Task: estimate the the study of a defect (r2SCAN+rVV10, along one configuration coordinate) result for niobium on the copper site (Nb_Cu) in Cu2CdGeTe3Se in Cm.
Answer: full width at half-maximum (FWHM) of the defect-related PL band at room temperature 0.16 eV

Task: estimate the the study of a defect (r2SCAN, along one configuration coordinate) result for N on S's site in CaZnOS in P63mc.
Answer: full width at half-maximum (FWHM) of the defect-related PL band at room temperature 0.61 eV and Huang-Rhys factor of the defect 32.2

Task: estimate the the study of a defect (r2SCAN, along one configuration coordinate) result for nickel on the silver site (Ni_Ag) in wurtz-stannite Ag2CdSiS4.
Answer: full width at half-maximum (FWHM) of the defect-related PL band at room temperature 0.28 eV and Huang-Rhys factor of the defect 6.1

Task: estimate the the study of a defect (r2SCAN, along one configuration coordinate) result for manganese on the silicon site (Mn_Si) in Zn2SiO4-I.
Answer: full width at half-maximum (FWHM) of the defect-related PL band at room temperature 0.68 eV and Huang-Rhys factor of the defect 15.5